{"compound": "In2GeSe", "space_group": "I-42d", "method": "the Wannier-Mott model (on r²SCAN's masses and permittivity)", "remark": "by the Wannier-Mott model", "first singlet exciton binding energy using G0W0 levels [eV]": 0.001}